First-principles data

When Ga on Si's site in Si2ON2 (Cmc21) is calculated with HSE06 hybrid DFT (remark: a lower state may be missing; the host's gap may be too narrow; not checked against measurements), the (0/-) level relative to the valence band maximum is 0.78 eV, the (0/-) level's depth below the conduction band minimum is 5.82 eV, the (-/3-) level relative to the valence band maximum is 6.24 eV and the (-/3-) level's depth below the conduction band minimum is 0.35 eV.

When Au_Si in GeSi3 (#115) (at the 2g position of the ordered alloy, a site surrounded by 2 Si and 2 Ge atoms at 2.38 Å on average) is calculated with DD-RSH-CAM (remark: spin-orbit coupling matters here, and is left out; less sure for a partly filled d or f shell; this method missed its lab check), the (+/0) level relative to the valence band maximum is 0.21 eV, the (+/0) level's depth below the conduction band minimum is 0.68 eV, the (0/-) level relative to the valence band maximum is 0.58 eV and the (0/-) level's depth below the conduction band minimum is 0.32 eV.

We ran r2SCAN meta-GGA on Ni_i in amorphous Si3N4 (cell average, taking the minimum-energy configuration from each cell) (remark: not checked against measurements; a learned potential made the glass; the guest binds to a flaw of the glass in some cells) and found that its (2+/+) level relative to the valence band maximum is 0.54 eV and its (+/0) level relative to the valence band maximum is 1.35 eV.

We ran DD-RSH-CAM on Si_Ta in LiNbO3-type TaLiO3 (remark: this method missed its lab check) and found that its (3+/2+) level relative to the valence band maximum is 2.42 eV, its (3+/2+) level's depth below the conduction band minimum is 4.20 eV, its (2+/-) level relative to the valence band maximum is 2.54 eV and its (2+/-) level's depth below the conduction band minimum is 4.08 eV.

We ran HSE06 hybrid DFT on C_i in zinc-blende ZnSe (#216) (remark: a lower state may be missing; a charge may not be stable; the host's gap may be too narrow; this method missed its lab check) and found that its (3+/2+) level relative to the valence band maximum is 0.01 eV and its (3+/2+) level's depth below the conduction band minimum is 2.41 eV.

When interstitial B in Ta3N5 (Cmcm) is calculated with r²SCAN with HSE06 band edges + a hydrogenic model with r²SCAN's band mass (remark: a lower state may be missing), the (3+/2+) level relative to the valence band maximum is 2.24 eV, the (3+/2+) level's depth below the conduction band minimum is 0.03 eV, the (2+/+) level relative to the valence band maximum is 2.26 eV, the (2+/+) level's depth below the conduction band minimum is 0.01 eV, the (+/0) level relative to the valence band maximum is 2.27 eV and the (+/0) level's depth below the conduction band minimum is 0.00 eV.

We ran r2SCAN meta-GGA on the V_O–V_O center in periclase (MgO) (ground-state structure at each charge state q) (remark: not checked against measurements) and found that its (+/0) level relative to the valence band maximum is 3.36 eV, its rate of change with pressure of ET − EV for the (+1/0) level is -3 meV/GPa and its pressure dependence of the (+1/0) level depth below EC, d(EC − ET)/dP is 65 meV/GPa.

When B_i in α-Ga2O3 is calculated with r²SCAN with HSE06 band edges + a hydrogenic model with r²SCAN's band mass (remark: a lower state may be missing; the host's gap may be too narrow), the (+/0) level relative to the valence band maximum is 4.62 eV and the (+/0) level's depth below the conduction band minimum is 0.02 eV.

We ran G₀W₀@r²SCAN + r²SCAN relaxation energies on As_i in cubic CeO2 (remark: a lower state may be missing; r2SCAN misplaces the host's 4f levels; an unsure finite-size correction; the host's gap may be too narrow; a doubtful quasiparticle; not converged with the cell's size; not checked against measurements) and found that its (5+/3+) level relative to the valence band maximum is 1.35 eV.

We ran r2SCAN meta-GGA on O_i in amorphous InGaZnO4 with a low mass density of 5.24 g/cm³ (at a site where it rests at charge 0 as a peroxide ion, with O bonded to Ga at 1.93 Å, In at 2.14 Å, and O bonded to In at 2.24 Å, Zn at 2.31 Å, In at 2.31 Å) (remark: a learned potential made the glass; not checked against measurements, and a related check on crystals missed; one site in one model) and found that its (0/2-) level relative to the valence band maximum is 0.64 eV.

We ran DD-RSH-CAM on W_Hf in 1T-HfS2 (remark: spin-orbit coupling matters here, and is left out; less sure for a partly filled d or f shell) and found that its (2+/+) level relative to the valence band maximum is 0.44 eV, its (2+/+) level's depth below the conduction band minimum is 1.60 eV, its (+/0) level relative to the valence band maximum is 0.77 eV, its (+/0) level's depth below the conduction band minimum is 1.28 eV, its (0/-) level relative to the valence band maximum is 1.17 eV and its (0/-) level's depth below the conduction band minimum is 0.88 eV.

When W_i in wurtzite GaN (net spin moment: 0 μB for charge +4, 1 μB for charge +3, metastable defect configuration for charge +4) is calculated with HISS (remark: this method missed its lab check), the (4+/3+) level relative to the valence band maximum is 1.17 eV and the (4+/3+) level's depth below the conduction band minimum is 2.89 eV.

When C_O in rutile SnO2 (#136) is calculated with HSE06 hybrid DFT (remark: an unsure finite-size correction; the host's gap may be too narrow), the (6+/4+) level relative to the valence band maximum is 1.15 eV and the (6+/4+) level's depth below the conduction band minimum is 1.72 eV.

When Sb_Sn point defect in unsupported puckered 2D SnSe is calculated with HSE06 hybrid DFT (remark: one charge is never the lowest in HSE06 (negative U); such values missed their lab check), the (+/0) level relative to the valence band maximum is 1.18 eV, the (+/0) level's depth below the conduction band minimum is 0.42 eV, the ε(+1/0) − E_vac is -3.59 eV, the (0/-) level relative to the valence band maximum is 0.87 eV, the (0/-) level's depth below the conduction band minimum is 0.73 eV and the ε(0/-1) − E_vac is -3.91 eV.

When As_i in ferroelectric orthorhombic ZrO2 is calculated with DD-RSH-CAM (remark: a lower state may be missing; the guest may have taken a host atom's site; this method missed its lab check), the (+/3-) level relative to the valence band maximum is 4.34 eV and the (+/3-) level's depth below the conduction band minimum is 2.13 eV.

We ran G₀W₀@r²SCAN + r²SCAN relaxation energies on In on Ba's site in rhombohedral BaTiO3 (R3m) (remark: a charge may not be stable; the host's gap is unsure; not converged with the cell's size; not checked against measurements) and found that its (+/0) level relative to the valence band maximum is 2.58 eV and its (0/-) level relative to the valence band maximum is 2.63 eV.